At the r²SCAN+rVV10 level, C1 Ge1 Si1 (P3m1) shows a mean density of states in a window of roughly ±0.2 eV centred on E$_{F}$ of 0.175 states/eV per atom. According to PBEsol, Cu2 La1 P2 (I4/mmm) has a mean density of states in a window of roughly ±0.2 eV centred on E$_{F}$ of 0.332 states/eV per atom, a G$_{VRH}$ of 52.01 GPa, a Hill Young's modulus E$_{H}$ of 134.9 GPa, a second-order elastic constant C$_{11}$ of 220.4 GPa, a second-order elastic constant C$_{12}$ of 50.24 GPa and a second-order elastic constant C$_{13}$ of 85.04 GPa. At the r²SCAN+rVV10 level, orthorhombic NiGe (Pnma) (-1% uniaxial strain along [001]) shows a mean density of states in a window of roughly ±0.2 eV centred on E$_{F}$ of 0.284 states/eV per atom, an E$_{strain}$ of 0.517 meV/atom and a longitudinal stress in uniaxial tension (+) or compression (−) of -1.253 GPa. At the r2SCAN level, Ba2 Mg1 Sr1 (P4/mmm) (in the unit cell of Ba$_{2}$SrZn) shows a mean density of states in a window of roughly ±0.2 eV centred on E$_{F}$ of 1.200 states/eV per atom, a Drude plasma energy ħω_p averaged over directions of 2.676 eV, an ab-plane unscreened plasma frequency of 2.812 eV, an intraband plasma energy for polarisation parallel to the c axis of 2.380 eV, a bulk resistivity × MFP, directional mean of 23.86 10⁻¹⁶ Ω m² and a basal-plane ρλ of 22.30 10⁻¹⁶ Ω m². According to r²SCAN+SOC, As1 P2 Se1 Y4 (P2/m) has a mean density of states in a window of roughly ±0.2 eV centred on E$_{F}$ of 0.208 states/eV per atom. At the optB88-vdW level, Hf1 N1 Nb2 (P4/nmm) shows a mean density of states in a window of roughly ±0.2 eV centred on E$_{F}$ of 0.830 states/eV per atom. At the r2SCAN level, Cu6Al2B (Fm-3m) shows a mean density of states in a window of roughly ±0.2 eV centred on E$_{F}$ of 0.279 states/eV per atom. According to M06-SX, barium disilicide (P6/mmm) (under biaxial strain of -2% in the (11$\bar{2}$0) plane) has a mean density of states in a window of roughly ±0.2 eV centred on E$_{F}$ of 0.422 states/eV per atom, a mean Fermi speed of 8.393 10⁵ m/s, an E$_{strain}$ of 5.262 meV/atom and a ⟨σ$_{∥}$⟩ (tension positive) of -1.940 GPa. At the PBEsol level, C2 Ge2 Si5 Sn1 (R3m) shows a mean density of states in a window of roughly ±0.2 eV centred on E$_{F}$ of 0.271 states/eV per atom. At the LDA level, Mn1 Pb1 Pd2 (Fm$\bar{3}$m) ((001) plane strained biaxially by +2.4%, remaining dimensions unchanged) shows a mean density of states in a window of roughly ±0.2 eV centred on E$_{F}$ of 0.581 states/eV per atom, a mean Fermi speed of 5.364 10⁵ m/s, a near-E$_{F}$ spin polarization of -5.31 % and a largest local spin magnetic moment μ$_{spin}$ of 4.023 Bohr magnetons. According to PBEsol, TiVC (Cmmm) has a mean density of states in a window of roughly ±0.2 eV centred on E$_{F}$ of 0.561 states/eV per atom, a Drude plasma energy ħω_p averaged over directions of 3.656 eV and a bulk resistivity × MFP, directional mean of 12.67 10⁻¹⁶ Ω m². At the optPBE-vdW level, La1 Ru2 (Fd$\bar{3}$m) (in the unit cell of LaCo$_{2}$) shows a mean density of states in a window of roughly ±0.2 eV centred on E$_{F}$ of 1.290 states/eV per atom. At the rVV10 level, vanadium diselenide (P6$_{3}$/mmc) (in the unit cell of VS$_{2}$) shows a mean density of states in a window of roughly ±0.2 eV centred on E$_{F}$ of 0.485 states/eV per atom, a near-E$_{F}$ spin polarization of -23.88 % and a largest local spin magnetic moment μ$_{spin}$ of 0.708 Bohr magnetons. According to WC, Cu4TeSe5 (I4/m) has a mean density of states in a window of roughly ±0.2 eV centred on E$_{F}$ of 0.481 states/eV per atom. According to HSE12, Ge2 Nb1 Sb2 Zr1 (P4mm) has a mean density of states in a window of roughly ±0.2 eV centred on E$_{F}$ of 0.216 states/eV per atom. According to r2SCAN, Ti3 W1 Zr2 (R$\bar{3}$m) has a mean density of states in a window of roughly ±0.2 eV centred on E$_{F}$ of 1.625 states/eV per atom, a Drude plasma energy ħω_p averaged over directions of 3.157 eV, an ab-plane unscreened plasma frequency of 3.138 eV, an intraband plasma energy for polarisation parallel to the c axis of 3.195 eV, a bulk resistivity × MFP, directional mean of 11.06 10⁻¹⁶ Ω m² and a basal-plane ρλ of 11.46 10⁻¹⁶ Ω m².